First-principles data

According to r2SCAN, BaTa6O16 (Amm2) has a Bader partial charge averaged over Ba sites of 1.63 e, a Bader partial charge averaged over Ta sites of 3.07 e and a Bader partial charge averaged over O sites of -1.25 e.

According to r2SCAN+rVV10, Cs3Er2Br9 (R-3c) has a Bader partial charge averaged over Cs sites of 0.87 e, a Bader partial charge averaged over Er sites of 2.00 e and a Bader partial charge averaged over Br sites of -0.73 e.

At the r2SCAN+rVV10 level, C15H11NO2S6 (#2) shows a Bader partial charge averaged over C sites of 0.09 e, a Bader partial charge averaged over H sites of 0.08 e, a Bader partial charge averaged over O sites of -1.13 e, a Bader partial charge averaged over N sites of -1.29 e and a Bader partial charge averaged over S sites of 0.22 e.

According to r2SCAN, Sc3PtGa3Ge2 (#189) has a Bader partial charge averaged over Sc sites of 1.51 e, a Bader partial charge averaged over Pt sites of -1.76 e, a Bader partial charge averaged over Ga sites of 0.08 e and a Bader partial charge averaged over Ge sites of -1.50 e.

According to r2SCAN+U, BaMoF7 (P21/c) has a Bader partial charge averaged over Ba sites of 1.75 e, a Bader partial charge averaged over Mo sites of 3.00 e and a Bader partial charge averaged over F sites of -0.68 e.

At the r2SCAN level, Zr13Ru2 (#2) shows a Bader partial charge averaged over Zr sites of 0.38 e and a Bader partial charge averaged over Ru sites of -2.49 e.

At the r2SCAN level, Y2Te4O11 (C2/c) shows a Bader partial charge averaged over Y sites of 2.33 e, a Bader partial charge averaged over Te sites of 2.36 e and a Bader partial charge averaged over O sites of -1.28 e.

According to r2SCAN+rVV10, BaB2H6 (#160) has a Bader partial charge averaged over Ba sites of 1.58 e, a Bader partial charge averaged over B sites of 1.16 e and a Bader partial charge averaged over H sites of -0.65 e.

At the r2SCAN level, La11Ni4In9 (#65) shows a Bader partial charge averaged over La sites of 1.21 e, a Bader partial charge averaged over Ni sites of -1.11 e and a Bader partial charge averaged over In sites of -0.98 e.

According to r2SCAN, Mo2Rh9Cu (#123) has a Bader partial charge averaged over Mo sites of 1.07 e, a Bader partial charge averaged over Rh sites of -0.26 e and a Bader partial charge averaged over Cu sites of 0.22 e.

According to r2SCAN+rVV10, C20H22N2O10 (#2) has a Bader partial charge averaged over C sites of 0.43 e, a Bader partial charge averaged over H sites of 0.31 e, a Bader partial charge averaged over O sites of -1.27 e and a Bader partial charge averaged over N sites of -1.38 e.

According to r2SCAN, La6PtN4 (#63) has a Bader partial charge averaged over La sites of 1.53 e, a Bader partial charge averaged over Pt sites of -1.94 e and a Bader partial charge averaged over N sites of -1.82 e.